Calculated properties

Task: estimate the HSE06 result for MnAuCoGe (F-43m).
Answer: minimum optical phonon frequency ω$_{min}$ at the Γ point (imaginary modes negative) 124.9 cm⁻¹

Q: What does HSE06 give for Ba$_{2}$LaO$_{6}$Ru (R$\bar{3}$) (+1.6% uniaxial deformation along [1$\bar{1}$00], cell otherwise fixed)?
A: The magnetization M is 0.30 μB/atom.

Task: estimate the rVV10 result for MoS$_{6}$TiV (P3m1) (in the unit cell of WTiMoS$_{6}$) (remark: doubtful: the average over energy may be far from the value at the Fermi level itself, and can even change the other way).
Answer: density of electronic states g(E) within roughly 0.2 eV on either side of the Fermi level 0.357 states/eV per atom

Q: What does PBEsol give for Fe$_{3}$Ta (Fm$\bar{3}$m)?
A: The magnetization M is 1.25 μB/atom.

Task: estimate the B1WC result for AgCuF$_{2}$Pb$_{2}$S$_{2}$ (P$\bar{4}$m2).
Answer: photon energy at which the absorption coefficient reaches 10 μm⁻¹ 2.664 eV, reflectance R at λ = 589 nm 24.57 %, n at 589 nm 2.966, 589 nm extinction coefficient 0.000, n at 193 nm 2.404 and 193 nm extinction coefficient 1.637

Task: estimate the rVV10 result for ordered TiTaTe$_{0.25}$Se$_{0.75}$ (I4mm).
Answer: density of electronic states g(E) within roughly 0.4 eV on either side of the Fermi level 0.666 states/eV per atom, Hill-averaged shear modulus G$_{H}$ 38.05 GPa, isotropic Young's modulus in the Voigt–Reuss–Hill (VRH) scheme 95.40 GPa, c$_{13}$ 25.24 GPa, c$_{33}$ 60.44 GPa and c$_{44}$ 20.14 GPa

Task: estimate the PBEsol result for Pt$_{2}$Ta$_{5}$V (P$\bar{4}$m2) (non-spin-polarized).
Answer: unit-cell parameter a 5.107 Å, unit cell dimension c 5.031 Å, crystallographic density D$_{x}$ 17.03 g/cc and average nearest-neighbor distance 2.606 Å

Task: estimate the r2SCAN result for La$_{2}$O$_{7}$Zr$_{2}$ (C2/m) (-3% biaxial strain parallel to (001)) (remark: doubtful).
Answer: m$_{h}$* (harmonic average over directions) 1.623 m_0

Task: estimate the optB86b-vdW result for Np2Te5 (P42/nmc) (+1.5% uniaxial strain along [110]).
Answer: calculated energy band gap 0.00 eV

Q: What does SOGGA give for Ce$_{3}$Co$_{2}$Zn$_{2}$ (C2/m) (external pressure of 6 GPa)?
A: The calculated energy band gap is 0.00 eV.

Task: estimate the MACE-MPA-0 (machine-learned potential) result for Hf2ZrTiN4 (C2/m) (+2% uniaxial strain along [100]).
Answer: atomic volume 11.5 A^3/atom

Q: What does PET-OMat-S (machine-learned potential) give for BaCrNiO$_{5}$Y (P4mm) (remark: without LO-TO splitting)?
A: The top zone-centre optical mode is 629 cm⁻¹.

Q: What does r2SCAN give for Mn4GaSn (Cmmm)?
A: The crystallographic density D$_{x}$ is 8.962 g/cc, the average nearest-neighbor distance is 2.449 Å, the unit-cell parameter a is 3.879 Å, the unit cell dimension c is 3.875 Å and the average nearest-neighbor distance at the 14-coordinate Sn site is 2.774 Å.

Q: What does HSE06 give for Ag$_{2}$S$_{4}$SnSr (I222) (-1.6% strain applied along the [010] axis)?
A: The unit-cell parameter a is 6.917 Å, the lattice constant b is 7.101 Å, the unit cell dimension c is 7.869 Å, the crystallographic density D$_{x}$ is 4.728 g/cc, the average nearest-neighbor distance is 2.518 Å and the minimum first-shell distance around Sr is 3.211 Å.

Task: estimate the LDA result for Na2CdMnCl6 (R3).
Answer: effective mass of electrons 1.34 m_0

Task: estimate the r2SCAN result for ordered Mg$_{0.25}$Hg$_{0.75}$S$_{0.25}$Te$_{0.75}$ (Amm2).
Answer: compression modulus 42 GPa

Task: estimate the HSE12s result for NiO$_{6}$Sr$_{2}$U (Fm$\bar{3}$m).
Answer: magnetization M 0.20 μB/atom

Q: What does RPA@r²SCAN give for C$_{2}$Hf$_{3}$N$_{2}$Ta (R$\bar{3}$m)?
A: The formation energy per atom is -1.38 eV per atom.

Task: estimate the r2SCAN result for ordered Zr$_{0.8}$Ti$_{0.2}$S (C2/m).
Answer: density of electronic states g(E) within roughly 0.2 eV on either side of the Fermi level 0.538 states/eV per atom

Task: estimate the PBEsol result for Y2MnIr4As3 (P-4m2) (remark: not the ground state).
Answer: atomic volume 17.0 A^3/atom

Q: What does PET-OMat-S (machine-learned potential) give for Ca4Ir2PdPtN4 (Fmmm)?
A: The formation energy per atom is -0.67 eV per atom.

Task: estimate the HSE06 result for Fe$_{2}$NiSn (P4/mmm).
Answer: minimum optical phonon frequency ω$_{min}$ at the Γ point (imaginary modes negative) 123.0 cm⁻¹

Q: What does HISS give for ordered Ba$_{1.5}$Ca$_{0.5}$Ti$_{2}$O$_{5}$ (I4/mmm)?
A: The calculated energy band gap is 0.00 eV.

Q: What does PBEsol give for Sc3Hf2N4 (R-3m)?
A: The atomic volume is 12.7 A^3/atom.